Pt4SSe6Te in P3m1, Cl(Se) center (site 3 of 6), 1 in 24 | r2SCAN meta-GGA (remark: doubtful: it includes the strain energy of another functional's geometry) | ΔE_sub 0.35 eV
NbMoSe4 in P-6m2, In(Mo) center, 1 in 4 | PET-OMat-S (machine-learned potential) (remark: doubtful: it includes the strain energy of another functional's geometry) | ΔE_sub 3.34 eV
Ti2CSn MAX phase, Ge(Sn) center, under +1.6% of biaxial strain in the (0001) plane (on the ordered crystal's own axes), 1 in 8 | GGA-PBEsol | ΔE_sub -0.07 eV
InGaAlP3 in P3m1, Sn(In) center, 1 in 4 | PBEsol+D3 (remark: doubtful: it includes the strain energy of another functional's geometry) | ΔE_sub 1.01 eV
PtHgSn in F-43m, Ga(Pt) center, 1 in 8 | GGA-PBEsol | ΔE_sub 0.56 eV
cubic Laves phase SrPd2, Co(Pd) center, 1 in 16 | WC | ΔE_sub 1.92 eV
Ti8Si7Ge in P2/m, Al(Si) center (site 5 of 5), 1 in 14 | GGA-PBEsol | ΔE_sub 0.28 eV
SiGe in P3m1, Sb substituting for Ge (next to 4 Si), 1 in 16 | GGA-PBE | ΔE_sub 0.87 eV
Ga4AsPSb2 in Pm, S(P) center, 1 in 4 | r2SCAN+D4 (remark: doubtful: it includes the strain energy of another functional's geometry) | ΔE_sub 0.32 eV
wurtzite MgTe in P63mc, I substituting for Te, under -0.5% of biaxial strain in the (0001) plane, 1 in 18 | GGA-PBE | ΔE_sub 1.54 eV
α-magnesium bismuthide in P-3m1, Ag(Mg) center (6-fold site), 1 in 18 | SCAN (remark: doubtful: it includes the strain energy of another functional's geometry) | ΔE_sub 1.28 eV
Au3Cu in P4/mmm, Co(Cu) center, 1 in 8 | PET-OMat-S (machine-learned potential) | ΔE_sub 0.84 eV